Calculated properties

Formula	System	Method	Quadrupole coupling eQVzz/h of ⁶⁹Ga [MHz]	Net spin on the atom (in its Voronoi cell) [electrons]
hexagonal GaN	boron–manganese defect pair (B<sub>Ga</sub>–Mn<sub>Ga</sub>), charge +1, spin 3/2, about C1 symmetry, nucleus: Ga with 4 N at 1.93 to 2.01 Å, 3.17 Å from the atom with the most spin	DD-PBE0 on HSE06 geometries	22.5	0.006